| formula | system | theory | remark | result |
|---|---|---|---|---|
| bare Ir(111) | ordered monolayer of the carboxylic acid C9H18O2 (R-COOH → RCOO* + ½ H2, R = octyl), 4.49 molecules per nm², 2 per cell | r2SCAN+rVV10 on rev-vdW-DF2 geometries | not checked against measurements | work function of the uncoated surface 5.64 eV |
| boron outdiffusion at the ruthenium (10-10) surface | B_sub → B_ads at 1.4 atoms nm⁻², minimum-energy sites, subsurface site taken within the first 2.15 Å | BEEF-vdW on rescaled rev-vdW-DF2 geometries | not checked against measurements; a host atom moved far off its site | overall barrier (without zero-point energy) 0.84 eV |